tetragonal carbon dioxide (P42/mnm, No. 136), started as P41212 by RPA@r²SCAN -> energy relative to the P42/mnm phase -0.04 meV per atom
wurtzite BeO (P63mc) by PET-MAD-S 1.6 (machine-learned potential) -> energy relative to the P42/mnm phase -9.08 meV per atom
CSe2 (Pa-3) by PET-OMat-S+D3(BJ) (machine-learned potential) -> energy relative to the P42/mnm phase -6.05 meV per atom
α-krypton difluoride by rVV10 -> energy relative to the P42/mnm phase -10.21 meV per atom